DFT (PBEsol) predicts that tantalum tungsten carbide (TaWC₂) (Imm2) has a volume per atom of 10.8 A^3/atom.
mBJ gives scandium gallium aluminum nitride (ScGaAl₂N₄) (Pm) (biaxially strained by +1.6% in the (001) plane) a harmonic average of the effective mass of holes over crystal directions of 3.402 m_e.
DFT-LDA gives LiBiSeTe (Pmn21) (+3% uniaxial strain along [001]) a computed lowest direct bandgap of 1.033 eV.
PET-OMat-S (machine-learned potential) predicts that indium gallium aluminum phosphide (InGa₂AlP₄) (P-4m2) (+1.5% strain applied along the [001] axis) has a volume per atom of 22.3 A^3/atom.